Ni in an hcp Co matrix (T = 700 K) / r2SCAN / GB segregation free energy: -0.042 eV / minimum segregation energy: 0.000 eV / ΔV per solute atom: -0.003 Å3
Mg in Ag at 750 K / r2SCAN / GB segregation free energy: -0.078 eV / minimum segregation energy: -0.066 eV / ΔV per solute atom: 0.629 Å3
Ge in Al at 850 K / r2SCAN / GB segregation free energy: -0.375 eV / minimum segregation energy: -0.427 eV / ΔV per solute atom: 1.991 Å3
Au(W) alloy at 650 K / r2SCAN / GB segregation free energy: -0.117 eV / minimum segregation energy: -0.185 eV / ΔV per solute atom: -1.040 Å3
P in an hcp Co matrix (T = 800 K) / r2SCAN / GB segregation free energy: -0.199 eV / minimum segregation energy: -0.374 eV / ΔV per solute atom: 0.210 Å3
Ru(Mg) alloy at 550 K / r2SCAN / GB segregation free energy: -0.638 eV / minimum segregation energy: -0.757 eV / ΔV per solute atom: 2.430 Å3
Ni(Mn) alloy at 750 K / r2SCAN / GB segregation free energy: -0.214 eV / minimum segregation energy: -0.283 eV / ΔV per solute atom: 2.660 Å3
Au(Ta) alloy at 700 K / r2SCAN / GB segregation free energy: -0.162 eV / minimum segregation energy: -0.235 eV / ΔV per solute atom: 0.408 Å3
I dissolved in Pd at 600 K / r2SCAN / GB segregation free energy: -0.722 eV / minimum segregation energy: -1.029 eV / ΔV per solute atom: 7.982 Å3
Ir(Na) alloy at 700 K / r2SCAN / GB segregation free energy: -0.777 eV / minimum segregation energy: -1.098 eV / ΔV per solute atom: 1.070 Å3
Mo(C) alloy at 500 K / r2SCAN / GB segregation free energy: -2.247 eV / minimum segregation energy: -2.839 eV / ΔV per solute atom: 8.510 Å3
Al(B) alloy at 600 K / r2SCAN / GB segregation free energy: -0.772 eV / minimum segregation energy: -1.064 eV / ΔV per solute atom: 10.826 Å3